PBEsol run on NaVSe₂ (sodium vanadium selenide) in R3̄m finished: a-axis lattice constant = 3.711 angstrom, unit cell dimension c = 20.43 angstrom, crystallographic density D_x = 4.741 g/cm³, average nearest-neighbor distance = 2.651 angstrom [measured: a = 3.735 Å, density 4.63 g/cm³ (type II, NaCrS2 type, 300 K, X-ray density, X-ray diffraction)]
PBEsol run on strontium magnesium tungstate (Sr₂MgWO₆) in P4/mbm finished: a-axis lattice constant = 5.533 angstrom, unit cell dimension c = 8.202 angstrom, crystallographic density D_x = 6.341 g/cm³, average nearest-neighbor distance = 2.051 angstrom, shortest interatomic distance involving W = 1.866 angstrom